Simulation summary

[r²SCAN] fluoborite (Mg₃(BO₃)F₃): lattice vibrational free energy at 50 K = 83 meV/atom, lattice vibrational free energy at 100 K = 83 meV/atom, lattice vibrational free energy at 200 K = 77 meV/atom, lattice vibrational free energy at 298 K = 65 meV/atom, lattice vibrational free energy at 600 K = -4 meV/atom, lattice vibrational free energy at 1000 K = -150 meV/atom
[r²SCAN] rhombohedral InAlAs₂ (indium aluminum arsenide) (R3m): powder SHG coefficient = 47.6 pm/V, d_max for E(2ω) ∥ E(ω) = 83.7 pm/V, Miller's ratio = 0.070 pm/V
[HSE06 with spin–orbit coupling] CuInSeS (Cc): intrinsic electron or hole concentration at 600 K = 1.4e+15 cm^-3, intrinsic electron or hole concentration at 900 K = 7.1e+16 cm^-3
[r2SCAN+U] rhombohedral MnIn₂SnO₆ (manganese indium tin oxide) (R3), at a temperature of 300 K: κ_ph ∥ a = 9.6 W m⁻¹ K⁻¹, lattice thermal conductivity along [010] = 9.6 W m⁻¹ K⁻¹, κ_L along c = 9.5 W m⁻¹ K⁻¹
[HSE06 with spin–orbit coupling] monoclinic chromium diphosphide (C2/m), mobile holes (h⁺): thermopower S with 1e+18 carriers/cm³ at 900 K = 28 uV/K, thermopower S with 1e+19 carriers/cm³ at 900 K = 28 uV/K, thermopower S with 1e+20 carriers/cm³ at 900 K = 29 uV/K, thermopower S with 1e+21 carriers/cm³ at 900 K = 30 uV/K
[r²SCAN] Al8SbAs7 (F-43m), at 300 K: median phonon mean free path for heat conduction = 420 nm, median group speed of heat-conducting phonon modes = 2.9 km/s, thermal-conductivity-weighted median phonon lifetime = 130 ps
[r²SCAN] trigonal BaCa₂MgSi₂O₈ (P3̄) (remark: without LO-TO splitting): highest phonon wavenumber at q = 0 (without LO–TO splitting) = 1006 cm⁻¹
[HSE06 with spin–orbit coupling] monoclinic thorium titanate (C2/c), electron carriers: thermopower S with 1e+18 carriers/cm³ at 600 K = -815 uV/K, thermopower S with 1e+19 carriers/cm³ at 600 K = -617 uV/K, thermopower S with 1e+20 carriers/cm³ at 600 K = -419 uV/K, thermopower S with 1e+21 carriers/cm³ at 600 K = -221 uV/K
[r²SCAN] tetragonal TiWN₂ (titanium tungsten nitride) (P4/mmm): bulk modulus B = 340 GPa
[r²SCAN] tetragonal silver indium disulfide: root-mean-square displacement of Ag along one axis at 0 K = 0.057 Å, root-mean-square displacement of In along one axis at 0 K = 0.043 Å, root-mean-square displacement of S along one axis at 0 K = 0.055 Å
[r2SCAN and r2SCAN+rVV10] orthorhombic Ba₄GeSiS₈ (Pmc2₁) (remark: signs depend on the cell's orientation): ionic Pockels coefficient r42 = -0.61 pm/V, ionic Pockels coefficient r51 = 0.37 pm/V, ionic Pockels coefficient r23 = -0.19 pm/V, ionic Pockels coefficient r13 = -0.36 pm/V, ionic Pockels coefficient r33 = -0.02 pm/V
[r²SCAN] monoclinic ZnVO₃F (P2₁/m): specific heat at constant volume at 298 K = 0.625 J g⁻¹ K⁻¹